Calculated properties

Q: What does rev-vdW-DF2 give for the reaction NbH2Cp2* → NbH2(Cp)* + (Cp)* on Si-terminated NbSi2(10-12) (remark: a much lower path may exist; the saddle is mainly another motion than the bond's breaking)?
A: The Nb-C distance in the transition state (breaking bond) is 2.17 Å, the magnitude of the transition state's imaginary frequency (rigid slab) is 61 cm-1, the net Bader charge on the adsorbate in the transition state is -0.75 e and the zero-point correction to the forward barrier is -0.15 eV.